{"formula": "AlBi3Ni12", "sg": "P4/mmm, no. 123", "xc": "vdW-DF-C09", "remark": "doubtful: it includes the strain energy of another functional's geometry", "ΔEf [eV atom⁻¹]": 0.09}
{"formula": "GeSn2Ti3Zr3", "sg": "P-62m, no. 189", "xc": "PBEsol", "density of states within about 0.2 eV of the Fermi energy [states/eV per atom]": 0.529, "arithmetic mean of the Voigt and Reuss shear moduli [GPa]": 67.74, "Hill-averaged Young's modulus [GPa]": 172.3, "c11 [GPa]": 217.8, "c12 [GPa]": 76.31, "c13 [GPa]": 97.60}
{"formula": "Cd2IrSr2", "sg": "C2/m, no. 12", "xc": "r²SCAN", "ρ_calc [g cm⁻³]": 6.909, "mean distance to the closest neighbouring atom [Å]": 2.902, "unit cell dimension a [Å]": 11.56, "b-axis length [Å]": 4.401, "lattice parameter c [Å]": 12.06, "β angle of the conventional unit cell [deg]": 111.9}
{"formula": "ordered GaTe0.5Se0.5", "sg": "P-3m1, no. 164", "case": "P = 2 GPa", "xc": "HSE06+D3", "unit cell dimension a [Å]": 3.871, "lattice parameter c [Å]": 32.02, "ρ_calc [g cm⁻³]": 5.530, "mean distance to the closest neighbouring atom [Å]": 2.483, "d_min(Se–first shell) [Å]": 2.484, "maximum first-shell bond length around selenium [Å]": 2.485}
{"formula": "ordered Cd0.2Zn0.8S0.2Se0.8", "sg": "I-4m2, no. 119", "xc": "GAM", "average electron effective mass [m₀]": 0.10}
{"formula": "ordered AlI0.5Br0.5", "sg": "C2/m, no. 12", "xc": "PET-OMAD-S+D3(BJ) (machine-learned potential)", "ΔEf [eV atom⁻¹]": -0.48}
{"formula": "Ge", "sg": "P4_32_12, no. 96", "case": "+3% (100) biaxial strain, out-of-plane dimension fixed", "xc": "PBEsol", "strong-absorption onset (α = 10 μm⁻¹) [eV]": 0.942, "optical reflectivity at a wavelength of 589 nm [%]": 64.83, "n at 589 nm": 5.288, "optical extinction coefficient at a wavelength of 589 nm": 4.539, "n at 193 nm": 0.748, "optical extinction coefficient at a wavelength of 193 nm": 2.400, "measured": "unstrained Ge (Fd-3m): refractive index = 4 (rounded)"}
{"formula": "Mg2GdPt9", "sg": "R-3m", "xc": "PET-OMat-S (machine-learned potential)", "bulk elastic modulus [GPa]": 164}
{"formula": "BaSr2FeO5", "sg": "Immm", "case": "no spin", "xc": "HSE06", "calculated band gap [eV]": 0.00}
{"formula": "Al3Ru2", "sg": "I4/mmm, no. 139", "case": "-0.75% [100] uniaxial strain", "xc": "SevenNet-l3i5 (machine-learned potential)", "volume per atom [Å³/atom]": 13.8}
{"formula": "Co2PtNi", "sg": "Amm2", "xc": "SOGGA", "remark": "doubtful: it includes the strain energy of another functional's geometry", "ΔEf [eV atom⁻¹]": -0.06}
{"formula": "ZrCoSi", "sg": "Pnma", "case": "+1.2% biaxial strain in the (010) plane", "xc": "optPBE-vdW", "volume per atom [Å³/atom]": 15.2}
{"formula": "C26H18N4Ni", "sg": "Cmc21", "case": "at 4.5 GPa", "xc": "r²SCAN", "calculated band gap [eV]": 1.25}
{"formula": "rhombohedral S", "case": "(11-20) plane strained biaxially by -1.5%", "xc": "r2SCAN+D3(BJ)", "calculated band gap [eV]": 2.11, "measured": "unstrained S (Fddd): band gap = 2.5 eV"}
{"formula": "O6Si2Ti", "sg": "C2, no. 5", "xc": "HSE06", "calculated band gap [eV]": 6.12}
{"formula": "Bi2S4Sr3Te2", "sg": "R-3m, no. 166", "xc": "rVV10", "remark": "without LO-TO splitting", "highest-frequency Γ mode without LO–TO splitting [cm⁻¹]": 260}